Cu$_{2}$PdO$_{3}$ [C2/c, #15]
functional: r2SCAN+U
modulus of elasticity in shear: 37 GPa
Young's modulus (Y): 105 GPa

Y$_{3}$TiPd$_{12}$ [Im-3m, #229]
functional: r2SCAN meta-GGA
calculated E$_{g}$: 0.0 eV

YWO$_{4}$ [P2/c, #13]
functional: r2SCAN+U
mass density: 7.64 g/cm^3

KFeO$_{2}$ [C2/c, #15]
functional: r2SCAN+U
mass density: 2.98 g/cm^3